{"formula": "Y2NiGe6", "sg": "Pm", "xc": "PBEsol", "density of states within about 0.4 eV of the Fermi level [states/eV per atom]": 0.276}
{"formula": "Ge2 Hf1 Ta2 Ti1", "sg": "I4mm", "xc": "r2SCAN", "elastic constant C33 [GPa]": 326.1, "elastic constant C44 [GPa]": 71.17, "Poisson's ratio (Hill average)": 0.322}
{"formula": "Au8 Ge1 Sb4 Si1 Sn2", "sg": "C2/m", "xc": "LDA", "remark": "doubtful: it includes the strain energy of another functional's geometry", "formation energy [eV per atom]": -0.04}
{"formula": "Ca3 La1 O12 Ti4", "sg": "Pm", "case": "N-on-O substitution (N_O) (site 4 of 8), 1 in every 24 substituted", "xc": "LDA", "density of states within about 0.4 eV of the Fermi level [states/eV per atom]": 0.158}
{"formula": "PuGa6", "sg": "P4/nbm", "case": "Pb substituting for Ga (5-fold site), 1 in 24", "xc": "HSE06", "remark": "not the ground state", "density of states within about 0.4 eV of the Fermi level [states/eV per atom]": 0.213, "spin polarisation near the Fermi level [%]": 13.63, "net spin moment of the cell [μB]": 20.24, "largest spin moment on one atom [μB]": 4.880}
{"formula": "Al2 Ga1 In3 Sb6", "sg": "P2", "case": "Zn-on-Al substitution (Zn_Al), 1 in every 4 substituted", "xc": "MACE-MPA-0 (machine-learned potential)", "substitution energy [eV]": 0.17}
{"formula": "chalcopyrite CuGaSe₂", "sg": "I-42d", "case": "Re-on-Cu substitution (Re_Cu), 1 in every 8 substituted", "measured": "undoped CuGaSe2 (chalcopyrite, I-42d): band gap = 1.68 eV (300 K)", "xc": "DD-RSH-CAM", "calculated widest gap near the Fermi level [eV]": 0.760, "calculated gap between filled and empty levels [eV]": 0.000}
{"formula": "Cu1 Ge2 La1 Rh1(100) surface", "sg": "I-4m2", "case": "8.4 Å thick", "xc": "HSE06", "remark": "doubtful: it includes the strain energy of another functional's geometry", "surface energy [J/m²]": 1.22}
{"formula": "ScCo2BSi", "sg": "I4mm", "case": "(100) surface, 5.4 Å film", "xc": "vdW-DF2", "remark": "doubtful: it includes the strain energy of another functional's geometry", "surface energy [J/m²]": 2.08}
{"formula": "La1 Sn6 Ta6", "sg": "P6/mmm", "case": "neutral Sn vacancy (V_Sn) (site 1 of 3), supercell of 26 atoms", "xc": "PBEsol", "density of states within about 0.4 eV of the Fermi level [states/eV per atom]": 0.578}
{"formula": "NaCl-type LiI(110) surface", "case": "10.5 Å thick", "measured": "LiI (Fm-3m): ionisation energy = 7.3 eV (photoemission threshold)", "xc": "sX-LDA", "ionization energy [eV]": 6.41}
{"formula": "ScInN2", "sg": "Pmc21", "xc": "HSE06", "formation energy [eV per atom]": -0.87}